{"compound": "(101) surface of α-cristobalite SiO₂ with 4.9 Q³ silanols/nm²", "system": "band of the O-H stretch of weakly hydrogen-bonded OH bonded to Si (the 2nd highest in wavenumber of 3 such; one mode per cell) at the reacting site after the step Hf-O-H* + HfCl4 → Hf-O-HfCl3* + HCl (earlier: HfCl4 binds at O-H and loses Cl as HCl, then H2O replaces the grafted group's Cl with OH, releasing HCl (three times)), in-plane cell area of 1.6 nm²", "method": "DFT (PBEsol)", "remark": "not checked against measurements; the product may have lower forms", "IIR per cell (E ⊥ surface) [km/mol]": 210}